Simulation summary

When In3PAs2 in I-4m2 is calculated with GGA-PBEsol, the elastic stiffness constant C44 is 37.10 GPa, the Poisson's ratio (Hill) is 0.295, the hardness (Vickers, empirical estimate) is 4.216 GPa, the speed of sound (longitudinal, polycrystalline) is 4.244 km/s, the polycrystalline transverse sound velocity is 2.287 km/s and the θD from elastic constants is 252.6 K.
We ran LDA on RuTaAs in F-43m and found that its elastic stiffness constant C44 is 85.53 GPa, its Poisson's ratio (Hill) is 0.351, its speed of sound (longitudinal, polycrystalline) is 5.202 km/s, its polycrystalline transverse sound velocity is 2.491 km/s and its θD from elastic constants is 325.0 K.
When Sr2H3Br in P-3m1 is calculated with PET-OMat-S (machine-learned potential), the elastic stiffness constant C44 is 20.45 GPa, the Poisson's ratio (Hill) is 0.250, the speed of sound (longitudinal, polycrystalline) is 4.017 km/s, the polycrystalline transverse sound velocity is 2.321 km/s and the θD from elastic constants is 290.6 K.
We ran MACE-MPA-0 (machine-learned potential) on SnTi2Sr3O9 in P-3m1 and found that its elastic stiffness constant C44 is 98.10 GPa, its Poisson's ratio (Hill) is 0.252, its speed of sound (longitudinal, polycrystalline) is 7.314 km/s, its polycrystalline transverse sound velocity is 4.212 km/s and its θD from elastic constants is 596.3 K.
When TaIrGe in F-43m is calculated with r²SCAN, the elastic stiffness constant C44 is 107.4 GPa, the Poisson's ratio (Hill) is 0.325, the speed of sound (longitudinal, polycrystalline) is 4.910 km/s, the polycrystalline transverse sound velocity is 2.503 km/s and the θD from elastic constants is 319.3 K.
When PdCuO2 in R-3m is calculated with PET-OMat-S (machine-learned potential), the elastic stiffness constant C44 is 30.08 GPa, the Poisson's ratio (Hill) is 0.380, the speed of sound (longitudinal, polycrystalline) is 5.278 km/s, the polycrystalline transverse sound velocity is 2.321 km/s and the θD from elastic constants is 346.3 K.
We ran PET-OMat-S (machine-learned potential) on IrPbRbH6 in P3m1 and found that its elastic stiffness constant C44 is 17.75 GPa, its Poisson's ratio (Hill) is 0.248, its speed of sound (longitudinal, polycrystalline) is 2.677 km/s, its polycrystalline transverse sound velocity is 1.550 km/s and its θD from elastic constants is 204.5 K.
When NbIrGe in P-6m2 is calculated with MACE-MPA-0 (machine-learned potential), the elastic stiffness constant C44 is 66.26 GPa, the Poisson's ratio (Hill) is 0.389, the speed of sound (longitudinal, polycrystalline) is 5.271 km/s, the polycrystalline transverse sound velocity is 2.247 km/s and the θD from elastic constants is 303.1 K.